Computed values

Crystal, Space group, Case, experiment, Method, Remark, Result
Sc2Se3, P21/m, "(010)-oriented surface, t_film = 3.8 Å", bulk Sc2Se3 (Fddd): band gap = 2.13 eV, HSE03, -, calculated smallest direct gap 2.580 eV
Mg6MnGa2, P-62m, -, -, SevenNet-0 (machine-learned potential), not the ground state; without LO-TO splitting, ω_max(Γ) 213 cm^-1
HoFe3B2, P6/mmm, -, -, PBEsol+DMFT, 4f levels left out, calculated bandgap 0.00 eV
Ir2Co3, I4/mmm, "(110) surface, 7.5 Å film", -, r²SCAN, doubtful, work function 5.06 eV
FeRhAl2, P4/mmm, "(110)-oriented surface, t_film = 6.2 Å", -, BEEF-vdW, -, work function 4.87 eV
Pb7S2Se2Te3, P-1, -, -, GGA-PBEsol, doubtful: it relaxed to a cell whose proportions differ from the given one's by over 8%, E_form -0.46 eV atom⁻¹
Ba2AuCuAs2, P-6m2, "(11-20)-oriented surface, t_film = 6.6 Å", -, GGA-PBEsol, -, E_vac − E_VBM 3.51 eV
PtAu3, Pmmm, "(110)-oriented surface, t_film = 4.6 Å", -, r2SCAN+SOC, -, surface energy γ 1.13 J/m^2
GeSb2S4, R3m, "Cl at the S position (site 1 of 4), 25% Cl-doped, under -0.8% (0001) epitaxial strain", -, rev-vdW-DF2, -, cell parameter along the c axis 39.68 Å; mean distance between the dopant and its 3 nearest neighbours 2.718 Å; atomic volume change ΔΩ/Ω0 3.543 %
Ga3PAsSb, P-4m2, "Sn at the As position, sublattice concentration 1/4", -, GGA-PBEsol, doubtful, energy of substitution 1.18 eV
corundum-type In2S3, -, "Te at the S position, sublattice concentration 1/24", "undoped In2S3 (β, I41/amd): band gap = 2.0 eV", r2SCAN+D4, -, calculated largest gap near EF 0.822 eV; calculated energy separation between the highest filled and lowest empty states 0.822 eV
MgCd5ZnTe7, R3m, "neutral Te vacancy (site 6 of 7), 42-atom cell, from the pure elements", -, LDA, doubtful: it includes the strain energy of another functional's geometry, formation enthalpy 3.16 eV
RbMgIrCl6, P312, "(11-20)-oriented surface, t_film = 9.4 Å", -, r2SCAN+SOC, doubtful: it includes the strain energy of another functional's geometry, surface energy γ 0.41 J/m^2
CuAgAl2STe3, P1, -, -, rMS-RPBEl, doubtful: it includes the strain energy of another functional's geometry, "E_mix (ref. Cu2Al2STe3 and Ag2Al2STe3, both C2) 7.360 meV atom⁻¹"
VCuZn6, P4/mmm, "neutral antisite Zn on the vanadium sublattice, 32-atom supercell", -, r²SCAN, doubtful, D(E) averaged from about 0.4 eV below to about 0.4 eV above EF 0.322 states/eV per atom; degree of spin polarisation around EF 16.80 %; total spin moment per cell 2.218 μB; maximum atom-resolved spin moment 1.843 μB
MnZnF4, P21/c, "(010)-oriented surface, t_film = 7.2 Å", -, HSE, not the ground state, surface energy γ 0.50 J/m^2